DFT results

Formula, Space group, Case, Theory, Result
InPb₄Te₅(100), No. 139, 9.0 Å thick, GGA-PBE, vacuum work function 3.98 eV
WC-type NbN, P-6m2, -, LDA (VWN), electronic DOS in a window of about ±0.4 eV centered on the Fermi energy 0.137 states/eV per atom